Computed values

With r2SCAN, we obtain for Nb5S4 (space group I4/m) a bulk modulus K of 143 GPa.
Calculations on W2Ni3P (space group P6_3/mmc) with r2SCAN yield a bulk modulus K of 295 GPa.
With r2SCAN, we obtain for TiTa2InB4 (space group Pmmm) a bulk modulus K of 187 GPa.
Calculations on VWB3 (space group Cmcm) with r2SCAN yield a bulk modulus K of 323 GPa.
With r2SCAN, we obtain for WMo3Si8 (space group P4/mmm) a bulk modulus K of 223 GPa.
Calculations on Sc2Ti2Cu2O (space group I4/mmm) with r2SCAN yield a bulk modulus K of 126 GPa.
With r2SCAN, we obtain for ScNi6In6 (space group P6/mmm) a bulk modulus K of 123 GPa.
With r2SCAN, we obtain for Hf7ZrO16 (space group P-42m) a bulk modulus K of 194 GPa.